{"compound": "NH/TiN(111) (1 ML, bulk-continuation N sites)", "system": "N atom (bonded to 2 H, and to Ti of the surface) of intact adsorbed NH2, coverage 1.08 per nm²", "method": "PBEsol ΔSCF on r²SCAN+rVV10 geometries", "remark": "its lab check passed, but had no case like this; an idealized termination; at best metastable, as a reacted form is lower; a bond of the surface opens; the hole is probably overscreened in this small cell", "N 1s binding energy (referenced to the Fermi level, calibrated to one measured line) [eV]": 398.76, "N 1s BE shift from the substrate signal [eV]": 1.33}
{"compound": "bare β-Si3N4(0001)", "system": "N atom (bonded to N and O) of intact adsorbed N2O, coverage 0.67 per nm²", "method": "PBEsol ΔSCF on r²SCAN+rVV10 geometries", "remark": "its lab check passed, but had no case like this; the surface is metastable, as it has a lower form; less sure, as electrons probably drifted into a level that the hole pulls down", "binding energy Eb of the nitrogen 1s level with respect to the vacuum level of the surface without adsorbates (calibrated to one measured line) [eV]": 406.66, "N 1s BE shift from the substrate signal [eV]": 3.85}
{"compound": "AlN(101̄0) with coadsorbed NH₂ and H, one on each first-layer Al and N atom, respectively", "system": "N atom (bonded to 2 C and Hf; accepting an H bond from N; one of 3 alike) of intact adsorbed Hf(NMe2)4, coverage 1.08 per nm²", "method": "PBEsol ΔSCF on r²SCAN+rVV10 geometries", "remark": "its lab check passed, but had no case like this", "binding energy Eb of the nitrogen 1s level with respect to the vacuum level of the surface without adsorbates (calibrated to one measured line) [eV]": 401.65, "N 1s BE shift from the substrate signal [eV]": 0.71}
{"compound": "hydroxylated monoclinic ZrO2(-111), with 4.5 bridging OH per nm²", "system": "N atom (in C6H16HfN2; bonded to 2 C and Hf; accepting an H bond from O) of the adsorbed product of the step O-H* + O-Hf(NEtMe)3* → (O)2Hf(NEtMe)2* + HNEtMe (earlier: Hf(NEtMe)4 binds at O-H and loses NEtMe as HNEtMe), coverage 0.75 per nm²", "method": "PBEsol ΔSCF on r²SCAN+rVV10 geometries", "remark": "its lab check passed, but had no case like this; the product may have lower forms", "binding energy Eb of the nitrogen 1s level with respect to the vacuum level of the surface without adsorbates (calibrated to one measured line) [eV]": 402.43}
{"compound": "bare Si₀.₅Ge₀.₅(100) slab with surface dimers buckled in a p(2 × 2) pattern", "system": "N atom (bonded to 2 C and Hf; one of 2 alike) of intact adsorbed HfCp(NMe2)3, coverage 0.82 per nm²", "method": "HSE06 ΔSCF on r²SCAN+rVV10 geometries", "remark": "its lab check passed, but had no case like this; one random arrangement of the alloy; partly dissociated, with a bond stretched by over 18%; at best metastable, as a reacted form is lower", "binding energy Eb of the nitrogen 1s level with respect to the vacuum level of the surface without adsorbates (calibrated to one measured line) [eV]": 402.55}
{"compound": "bare InP(110)", "system": "N atom (bonded to 2 C and Si) of intact adsorbed SiMe2(NMe2)2, coverage 0.68 per nm²", "method": "PBEsol ΔSCF on r²SCAN+rVV10 geometries", "remark": "its lab check passed, but had no case like this", "binding energy Eb of the nitrogen 1s level with respect to the vacuum level of the surface without adsorbates (calibrated to one measured line) [eV]": 403.82}
{"compound": "hydroxyl-terminated monoclinic HfO₂ (1̄11) (terminal OH: 2.3 nm⁻², bridging OH: 2.3 nm⁻², H₂O: 2.3 nm⁻²)", "system": "N atom (in C4H13N2Si; bonded to 2 C and Si) of the adsorbed product of the step O-H* + SiH(NMe2)3 → O-SiH(NMe2)2* + HNMe2, coverage 0.76 per nm²", "method": "HSE06 ΔSCF on r²SCAN+rVV10 geometries", "remark": "its lab check passed, but had no case like this; the product may have lower forms", "binding energy Eb of the nitrogen 1s level with respect to the vacuum level of the surface without adsorbates (calibrated to one measured line) [eV]": 403.58}
{"compound": "bare (101̄0) face of GaN", "system": "surface N atom (bonded to 3 Ga, and to Al of the adsorbate; level with the adsorbate-free surface's top heavy atom; one of 2 alike) beside intact adsorbed AlCl3, coverage 1.01 per nm²", "method": "PBEsol ΔSCF on r²SCAN+rVV10 geometries", "remark": "its lab check passed, but had no case like this; at best metastable, as a reacted form is lower", "binding energy Eb of the nitrogen 1s level with respect to the vacuum level of the surface without adsorbates (calibrated to one measured line) [eV]": 402.06, "N 1s BE shift from the substrate signal [eV]": -0.02}
{"compound": "(0001)-oriented α-Al₂O₃ with its surface hydroxylated to 15.3 bridging OH per nm²", "system": "N atom (in C4H13AlNO; bonded to 3 C and Al) of the adsorbed product of the step O-AlH2(NEtMe2)* + H2O → O-AlH(OH)(NEtMe2)* + H2 (earlier: AlH3(NEtMe2) binds at O-H and loses H as H2), coverage 0.73 per nm²", "method": "HSE06 ΔSCF on r²SCAN+rVV10 geometries", "remark": "its lab check passed, but had no case like this; the product may have lower forms", "binding energy Eb of the nitrogen 1s level with respect to the vacuum level of the surface without adsorbates (calibrated to one measured line) [eV]": 404.22}
{"compound": "bare W(110) slab", "system": "N atom (bonded to 2 C and Ti, and to W of the surface; one of 3 alike) of intact adsorbed Ti(NMe2)4, coverage 0.88 per nm²", "method": "r²SCAN ΔSCF on r²SCAN+rVV10 geometries", "remark": "its lab check passed, but had no case like this; at best metastable, as a reacted form is lower", "N 1s binding energy (referenced to the Fermi level, calibrated to one measured line) [eV]": 398.64}
{"compound": "hydroxylated wurtzite ZnO(0001) surface with 5.6 OH per nm² in bridge sites", "system": "N atom (bonded to 2 C and Hf; one of 2 alike) of intact adsorbed HfCp(NMe2)3, coverage 0.92 per nm²", "method": "PBEsol ΔSCF on r²SCAN+rVV10 geometries", "remark": "its lab check passed, but had no case like this; the slab has an unscreened polarization field; partly dissociated, with a bond stretched by over 18%; the slab's own field lowers the top's lines by roughly 0.2 eV against the substrate's; a bond of the surface opens", "binding energy Eb of the nitrogen 1s level with respect to the vacuum level of the surface without adsorbates (calibrated to one measured line) [eV]": 400.24}
{"compound": "amorphous Al₂O₃ layer between (001)-oriented TiN electrodes with an additional 5.2 oxygen atoms per square nanometre", "system": "N atom (bonded to 6 Ti at 2.10 to 2.17 Å; 3.0 Å from the defect's centre; 2.1 Å into the electrode from the electrode's outer plane) at O on N's site (4.3 Å into the electrode from the electrode's outer plane) in a stack", "method": "LAK ΔSCF on r²SCAN geometries", "remark": "atoms' shifts narrowly missed their lab check; one small model of the interface; the stack has a lower, rebuilt form", "N 1s BE (vs. EF, calibrated to one measured line) [eV]": 397.12, "N 1s core-level shift relative to the mean binding energy inside the defect-free electrode [eV]": -0.12}
{"compound": "bilayer of a-Al₂O₃ on top of a-InGaZn₄O₇", "system": "added N atom (bonded to 1 O at 1.50 Å, 2 Al at 1.88 to 1.94 Å and 1 Zn at 2.19 Å; 2.1 Å into the amorphous Al2O3 from the interface) at an O vacancy with 2 N in place of 2 O beside it (charge +2; 1.2 Å into the amorphous Al2O3 from the interface) in a stack", "method": "PBEsol ΔSCF on HSE06 geometries", "remark": "atoms' shifts narrowly missed their lab check; one small model of the interface; includes a wider rearrangement of the stack", "core-level N 1s binding energy (on a scale that puts the mean O 1s line of the amorphous Al2O3 at 531 eV, calibrated to one measured line of each element) [eV]": 398.69}
{"compound": "a-InGaZnO₄ functionalized with OH at 6.9 groups/nm²", "system": "N atom (in C6H17HfN2O; bonded to 2 C and Hf, and to Ga of the surface) of the adsorbed product of the step O-Hf(NEtMe)3* + H2O → O-Hf(NEtMe)2(OH)* + HNEtMe (earlier: Hf(NEtMe)4 binds at O-H and loses NEtMe as HNEtMe), coverage 0.86 per nm²", "method": "PBEsol ΔSCF on r²SCAN+rVV10 geometries", "remark": "its lab check passed, but had no case like this; one small patch, and a learned potential made the glass; the surface is metastable, as it has a lower form; the product may have lower forms", "binding energy Eb of the nitrogen 1s level with respect to the vacuum level of the surface without adsorbates (calibrated to one measured line) [eV]": 403.07}
{"compound": "amorphous Ta2O5 with 4.7 OH per nm²", "system": "N atom (in C9H17N2Zr; bonded to 2 C and Zr; one of 2 alike) of the adsorbed product of the step O-H* + ZrCp(NMe2)3 → O-Zr(C5H5)(NMe2)2* + HNMe2, coverage 0.79 per nm²", "method": "r²SCAN ΔSCF on r²SCAN+rVV10 geometries", "remark": "its lab check passed, but had no case like this; one small patch, and a learned potential made the glass; the surface is metastable, as it has a lower form; the product may have lower forms", "binding energy Eb of the nitrogen 1s level with respect to the vacuum level of the surface without adsorbates (calibrated to one measured line) [eV]": 402.66}
{"compound": "clean rutile TiO₂(110)", "system": "N atom (in C6H14N; bonded to 2 C, and to Ti of the surface) of the adsorbed product of the step SiH3(NiPr2) → SiH3* + NiPr2*, coverage 0.87 per nm²", "method": "PBEsol ΔSCF on r²SCAN+rVV10 geometries", "remark": "its lab check passed, but had no case like this; the product may have lower forms", "binding energy Eb of the nitrogen 1s level with respect to the vacuum level of the surface without adsorbates (calibrated to one measured line) [eV]": 403.37}
{"compound": "amorphous Si2N2O with 1.7 NH2, 3.4 OH and 3.4 NH per nm²", "system": "surface N atom (bonded to 2 H, and to C of the adsorbate; 0.4 Å above the adsorbate-free surface's top heavy atom) beside reacted CO (turned into CH2NO (with NH2 from the slab, on Si)), coverage 0.85 per nm²", "method": "r²SCAN ΔSCF on r²SCAN+rVV10 geometries", "remark": "its lab check passed, but had no case like this; one small patch, and a learned potential made the glass; the surface is metastable, as it has a lower form; other products may be lower", "binding energy Eb of the nitrogen 1s level with respect to the vacuum level of the surface without adsorbates (calibrated to one measured line) [eV]": 404.88, "N 1s BE shift from the substrate signal [eV]": 2.68, "N 1s initial-state shift vs. the substrate line [eV]": 1.68, "final-state component of the N 1s CLS (referenced to the substrate line) [eV]": 1.00}
{"compound": "α-cristobalite SiO2(101) with 4.9 single silanols per nm²", "system": "N atom (in F4H3N2W; bonded to 2 H, N and W) of the adsorbed product of the step O-WF5* + N2H4 → O-WF4(NHNH2)* + HF (earlier: WF6 binds at O-H and loses F as HF), coverage 0.61 per nm²", "method": "PBEsol ΔSCF on r²SCAN+rVV10 geometries", "remark": "its lab check passed, but had no case like this; the product may have lower forms", "binding energy Eb of the nitrogen 1s level with respect to the vacuum level of the surface without adsorbates (calibrated to one measured line) [eV]": 407.61}
{"compound": "bare NiAl(110)", "system": "N atom (bonded to 2 H and C, and to Al of the surface) of intact adsorbed EtNH2, coverage 1.08 per nm²", "method": "r²SCAN ΔSCF on r²SCAN+rVV10 geometries", "remark": "its lab check passed, but had no case like this", "N 1s binding energy (referenced to the Fermi level, calibrated to one measured line) [eV]": 400.25}
{"compound": "bare Cu(100)", "system": "N atom (in C6H16NSi; bonded to 2 C and Si) of reacted SiH3(NiPr2) (split into C6H16NSi (on Cu) and H (on Cu)), coverage 0.99 per nm²", "method": "RPBE ΔSCF on r²SCAN+rVV10 geometries", "remark": "its lab check passed, but had no case like this; other products may be lower", "N 1s binding energy (referenced to the Fermi level, calibrated to one measured line) [eV]": 397.97}
{"compound": "Ru(0001), with a quarter layer of O in hcp hollows (2×2)", "system": "N atom (bonded to 2 H and C, and to Ru of the surface) of intact adsorbed MeNH2, coverage 0.99 per nm²", "method": "RPBE ΔSCF on r²SCAN+rVV10 geometries", "remark": "its lab check passed, but had no case like this", "N 1s binding energy (referenced to the Fermi level, calibrated to one measured line) [eV]": 399.80}
{"compound": "monoclinic HfO2(001) between TaN(001) electrodes", "system": "N atom (bonded to 1 Al at 1.86 Å and 3 Ta at 2.11 to 2.34 Å; bonded to the added Al; in the electrode's outer plane) at Al on Ta's site (0.3 Å outside the electrode's outer plane) in a stack", "method": "PBEsol ΔSCF on r²SCAN geometries", "remark": "atoms' shifts narrowly missed their lab check; one small model of the interface; the stack has a lower, rebuilt form; includes a wider rearrangement of the stack", "N 1s BE (vs. EF, calibrated to one measured line) [eV]": 396.94, "N 1s core-level shift relative to the mean binding energy inside the defect-free electrode [eV]": -1.07, "N 1s binding energy shift due to initial-state effects, relative to the line averaged over the electrode interior before the defect is introduced [eV]": -1.23, "screening term of ΔBE(N 1s) vs. avg. BE inside the electrode without the defect [eV]": 0.16}
{"compound": "distorted cubic TaN(100) without adsorbates", "system": "N atom (bonded to 2 C and Hf, and to Ta of the surface; N-C 1.47 to 1.48 Å, N-Hf 2.13 Å, N-surface Ta 2.37 Å) of intact adsorbed Hf(NEtMe)4, coverage 0.65 per nm²", "method": "RPBE ΔSCF on r²SCAN+rVV10 geometries", "remark": "its lab check passed, but had no case like this; the thin slab distorts; the surface is metastable, as it has a lower form; the slab is probably too thin, so it may be 0.4 eV off; the hole is probably overscreened in this small cell", "N 1s binding energy (referenced to the Fermi level, calibrated to one measured line) [eV]": 399.73, "N 1s BE shift from the substrate signal [eV]": 1.28}
{"compound": "Ge(100)-(2×1):H with H–Ge–Ge–H dimers", "system": "N atom (in C8H24N4Ta; bonded to 2 C and Ta; N-C 1.45 Å, N-Ta 1.95 Å) of the adsorbed product of the step Ge-H* + Ta(NMe2)5 → Ge-Ta(NMe2)4* + HNMe2, coverage 0.78 per nm²", "method": "PBEsol ΔSCF on r²SCAN+rVV10 geometries", "remark": "its lab check passed, but had no case like this; the product may have lower forms; less sure, as electrons probably drifted into a level that the hole pulls down", "binding energy Eb of the nitrogen 1s level with respect to the vacuum level of the surface without adsorbates (calibrated to one measured line) [eV]": 403.77}